rev-vdW-DF2 gives CH3C(O)NC adsorbed on the Cu(111) surface a d(C_ads–Cu_surf), shortest of 1.96 Å, a d(O_ads–Cu_surf), shortest of 2.05 Å, a maximum C-N bond length within the adsorbate of 1.37 Å, an internal C-C bond length of the adsorbate of 1.50 Å, a maximum C-H bond length within the adsorbate of 1.10 Å and a d(C–O) in the adsorbate of 1.26 Å.